First-principles data

With DFT-r2SCAN, we obtain for polar orthorhombic (Pca21) ZrO2 with Fe on 12.5% of the cation sites and compensating vacancies on 3.12% of the O sites (stress-free, one quasi-random Zr28Fe4O62 cell, uniform polarization reversal with oxygen crossing the cation planes, through Pbcm) (remark: the same calculation in r2SCAN+rVV10 missed its lab check; includes an atom's hop to another site; an electronic state is unsure; real films switch at far lower fields) a homogeneous-switching coercive field from the path's steepest slope, forward of 14.6 MV/cm and an E$_c$,int from the path's maximum slope, backward direction of 11.9 MV/cm.
Calculations on the hydrogen interstitial next to interstitial nitrogen in aluminum nitride (charge 0, C1 symmetry, local vibrational mode: the 3rd highest of 4, mainly a stretch of N-N) with RPBE at r2SCAN's lattice yield a harmonic frequency of 1090 cm^-1.
Calculations on aluminum at a substitutional site next to the copper interstitial in silicon (lowest-energy configuration for each charge state) with DFT-r2SCAN yield a defect relaxation volume for q = 0 of 9.5 Å3, a dE_f/dε for biaxial strain in the (001) plane, tension positive, q = 0 of -73 meV/%, a rate of change of the formation energy with uniaxial-stress tensile strain along [110], q = 0, lowest value over orientations of -44 meV/% and a dE_f/dε for uniaxial stress ∥ [110] (ε > 0 in tension, q = 0, max. over orientations) of -24 meV/%.
Calculations on the S–Tc pair (neutral atoms, isolated) (zero of energy at infinitely separated atoms, lowest electronic state obtained) with scalar-relativistic PBE0 (remark: not checked against measurements) yield a pair interaction energy at an interatomic distance of 0.25 Å of 7497.4 eV, a pair interaction energy at an interatomic distance of 0.3 Å of 4932.6 eV, a pair interaction energy at an interatomic distance of 0.35 Å of 3436.6 eV, a pair interaction energy at an interatomic distance of 0.4 Å of 2430.3 eV, a pair interaction energy at an interatomic distance of 0.45 Å of 1730.2 eV and a pair interaction energy at an interatomic distance of 0.5 Å of 1265.0 eV.